Q: What does PBEsol give for BaMgGeSe$_{4}$ (P4/nbm, tetragonal)?
A: The second-order elastic constant C$_{13}$ is 11.80 GPa, the second-order elastic constant C$_{33}$ is 61.16 GPa, the second-order elastic constant C$_{44}$ is 7.45 GPa, the polycrystalline Poisson's ratio ν (Hill average) is 0.298, the polycrystalline longitudinal sound velocity is 3.021 km/s and the polycrystalline shear wave velocity is 1.621 km/s.

Q: What does vdW-DF-C09 give for SrAu (R$\bar{3}$m, rhombohedral)?
A: The second-order elastic constant C$_{13}$ is 16.06 GPa, the second-order elastic constant C$_{33}$ is 21.46 GPa, the second-order elastic constant C$_{44}$ is 6.39 GPa, the polycrystalline Poisson's ratio ν (Hill average) is 0.374, the polycrystalline longitudinal sound velocity is 2.392 km/s and the polycrystalline shear wave velocity is 1.075 km/s.

Q: What does PBEsol give for CaLa$_{2}$SnO$_{6}$ (R3, rhombohedral)?
A: The second-order elastic constant C$_{13}$ is 66.90 GPa, the second-order elastic constant C$_{33}$ is 105.2 GPa, the second-order elastic constant C$_{44}$ is 55.97 GPa, the polycrystalline Poisson's ratio ν (Hill average) is 0.287, the polycrystalline longitudinal sound velocity is 5.365 km/s and the polycrystalline shear wave velocity is 2.934 km/s.

Q: What does PBEsol give for Cu$_{3}$Ag (P$\bar{6}$m2, hexagonal)?
A: The second-order elastic constant C$_{13}$ is 95.09 GPa, the second-order elastic constant C$_{33}$ is 243.1 GPa, the second-order elastic constant C$_{44}$ is 38.35 GPa, the intraband plasma frequency ω$_{p}$ (isotropic average) is 8.556 eV, the unscreened plasma energy in the basal plane is 8.590 eV and the bare c-axis plasma frequency ω$_{p}$,c is 8.486 eV.